Simulation summary

We ran BEEF-vdW, on RPBE's structures on the ZrPd6Zn(2 0 1) surface in P4/mmm (slab: large) and found that its CO adsorption energy (BEEF-vdW) is -1.71 eV.